Calculated properties

Calculations on NbPrBa2O6 (space group R-3, no. 148) with DFT-r2SCAN yield an energy of formation of -3.27 eV per atom.